DFT results

r²SCAN predicts that the 42 In atoms in In-Ga-Zn oxide (amorphous, 3:1:1 metal atomic ratio) (melt-quench model no. 4, without defects) (remark: not checked against measurements; a learned potential made the glass) has a standard deviation of per-atom In 1s binding-energy shifts in the initial-state approximation of 0.25 eV, a minimum initial-state ΔBE(In 1s) referenced to the average BE of -0.44 eV and a highest In 1s binding energy shift from the atoms' average in the initial-state approximation of 0.43 eV. r²SCAN predicts that the 24 In atoms in InGaZnO4 with an amorphous structure (melt-quench model no. 1, without defects) (remark: not checked against measurements; a learned potential made the glass) has a standard deviation of per-atom In 1s binding-energy shifts in the initial-state approximation of 0.32 eV, a minimum initial-state ΔBE(In 1s) referenced to the average BE of -0.58 eV and a highest In 1s binding energy shift from the atoms' average in the initial-state approximation of 0.72 eV.